- amorphous In-Zn-O with In:Zn = 2:1, O atom (bonded to 3 In and 1 Zn at 2.01 to 2.26 Å), melt-quench model no. 6, without defects: HSE06 on r2SCAN geometries (remark: such values missed their lab check; a learned potential made the glass) ¹⁷O quadrupole coupling constant (C_Q) 2.27 MHz
- Mo (Im3̄m), periodically ordered alloy containing 1 As_Mo per 16 Mo lattice sites, Mo₁₅As cell in Pm-3m, no net charge, uniaxial-stress tension in [100], other stress components zero: PBEsol (remark: not checked against measurements; earlier instabilities weren't tested) ideal tensile strength σ_ideal at the first Cauchy stress maximum 23.8 GPa, nominal tensile strain at the stress maximum 12.5 %, solute-induced relative change in the host's ideal strength in tension -20.8 %
- amorphous InGaZnO_x (In/Ga/Zn molar ratio 3/2/1), O atom (bonded to 3 In; 2.97 Å from the defect) at an O vacancy (charge +2; the missing O was bonded to 3 In and 1 Zn; nearest metals In at 2.3 Å, In at 2.3 Å, Zn at 2.5 Å, In at 2.5 Å and Ga at 3.4 Å): r2SCAN (remark: such values missed their lab check; a learned potential made the glass; includes a lasting rearrangement of the glass; the sign means little, as η is near 1) ¹⁷O quadrupole coupling constant (C_Q) -3.99 MHz, η (EFG) 0.95
- ordered Hf₀.₅Zr₀.₅O₂ (P1̄), interstitial K, chemically ordered alloy: r2SCAN with HSE06 band edges (remark: a lower state may be missing; such peaks were too low in GaN) vertical emission energy for radiative hole capture by the 0 state 4.07 eV
- amine-functionalized monoclinic HfO₂(001) bearing 3.8 bridging NH₂ and 3.8 bridging OH groups per square nanometer, surface Hf atom (bonded to 5 O, and to O of the adsorbate; 1.4 Å below the adsorbate-free surface's top heavy atom) beside reacted CoCp(CO)2 (turned into C7H7CoNO2 (with NH2 from the slab, on Hf)), coverage 0.95 × 10¹⁴ cm⁻²: r2SCAN ΔSCF on r2SCAN+rVV10 geometries (remark: its lab check passed, but had no case like this; the surface is metastable, as it has a lower form; its calibration, in a metal, may not carry over; other products may be lower; less sure, as electrons probably drifted into a level that the hole pulls down; less sure for a transition metal in a compound) Hf 4f7/2 binding energy (referenced to the vacuum level of the adsorbate-free surface, calibrated to one measured line) 20.75 eV
- GaN(10-10), with one NH2 on each top Ga and one H on each top N, band of the scissor of NH2 bonded to Ga (4 modes per cell) at the reacting site before the step N-H* + HfCl4 → N-HfCl3* + HCl, 1.0 nm² cell: r2SCAN+rVV10 (remark: not checked against measurements) IR intensity per cell from the dynamic dipole normal to the surface 40 km/mol
- h-BN (P6₃/mmc), interstitial P: r2SCAN+rVV10 (remark: the spin is unsure; a lower state may be missing) unpaired electron count at charge -3 0.0
- InGaZnO4, recoiling O atom, layered, Ga/Zn-ordered structure, axes b < a < c, bonded to 2 Ga and 2 Zn, 182-atom cell at 0 K, kicked about 3° off the line of one of its bonds, towards that neighbour, 3° from pointing at a bonded neighbour, 82° from the c axis, on a line that passes 0.1 Å from the Ga atom 1.9 Å ahead: r2SCAN molecular dynamics (remark: this method missed its lab check in oxides; may be off, as a trajectory didn't conserve energy well) displacement threshold Td for residual damage of any type 34.2 eV, threshold displacement energy for Frenkel pair formation (not necessarily involving the struck atom) 34.2 eV